Calculated properties

ScRu4Ge3 (space group I4/mmm); DFT-r2SCAN; ε″ (interband, 3 eV) 18; ε″ (interband, 5 eV) 14
ZrTi$_{2}$Se$_{4}$ (space group C2/m); DFT-r2SCAN; magnitude of the Ti quadrupole coupling constant 15.6 MHz; position of the highest-frequency peak in the titanium NQR spectrum 3.32 MHz
Sc2RuZnC (space group P4/mmm); DFT-r2SCAN; ρλ along the worst axis 24.4 ×10⁻¹⁶ Ω m²
Sc$_{3}$InS (space group Pnma); DFT-r2SCAN; calculated E$_{g}$ 0.00 eV